rVV10 predicts that In2SSeTe [Cm] has a formation energy of -0.40 eV/atom.
DFT-r2SCAN gives PtZrSi [Pnma] a formation energy of -1.24 eV/atom.
DFT-PBEsol gives Ga2Al4Au3La3 [Cm] a formation energy of -0.62 eV/atom.
rSCAN predicts that AgYBaSSe2 [Cmcm] (remark: doubtful: it includes the strain energy of another functional's geometry) has a formation energy of -1.85 eV/atom.
DFT-HSE06 predicts that NiPd5Sn8 [P1] (remark: doubtful: it includes the strain energy of another functional's geometry) has a formation energy of -0.51 eV/atom.
DFT-HSE06 gives IrV9 [C2/m] (remark: doubtful: it includes the strain energy of another functional's geometry) a formation energy of -0.28 eV/atom.
DFT-r2SCAN predicts that KCsNH5 [Cm] has a formation energy of -0.28 eV/atom.
DFT-HSE06 gives As4Sb4TeSe5 [P2/m] (remark: doubtful: it includes the strain energy of another functional's geometry) a formation energy of -0.05 eV/atom.
DFT-HSE06 gives GaNiLa2Si2 [Imm2] (remark: doubtful: it includes the strain energy of another functional's geometry) a formation energy of -0.81 eV/atom.
r2SCAN+D4 gives Zn2CdSSe2 [I-4m2] a formation energy of -0.85 eV/atom.
DFT-HSE06 gives GeSb3 [R-3m] a formation energy of 0.11 eV/atom.
DFT (LDA) gives Be2SrPAs [I4mm] (remark: doubtful: it includes the strain energy of another functional's geometry) a formation energy of -0.68 eV/atom.
r2SCAN+D3(BJ) predicts that VHf3S2Se6 [Cm] has a formation energy of -1.41 eV/atom.
DFT-PBEsol gives Ni6Co2Y4SiGe7 [I-42m] a formation energy of -0.75 eV/atom.
rev-vdW-DF2 predicts that Pd2ZrLaSb2 [P-3m1] (remark: doubtful: it includes the strain energy of another functional's geometry) has a formation energy of -0.86 eV/atom.
r2SCAN+SOC gives HfIrAl2 [Cmcm] (remark: doubtful: it includes the strain energy of another functional's geometry) a formation energy of -0.84 eV/atom.